Computed values

compound, symmetry, functional, remark, result
tetragonal Rh2WO6, P42/mnm, r2SCAN+U, -, ΔHf -1.53 eV per atom
orthorhombic Ca3AgSi3 (001) surface, Imm2, r2SCAN, "on the second side of (001), N next to Ca, H to Ca and Si", "dissociation barrier of adsorbed NH3 (r2SCAN) 0.73 eV; dissociative adsorption barrier of gas-phase NH3 (r2SCAN) 0.01 eV; adsorption energy ΔE_ads of NH3 dissociated into neighboring fragments, calculated with r2SCAN -0.96 eV; r2SCAN TS energy for NH3 dissociation relative to the gas-phase molecule and clean surface 0.01 eV"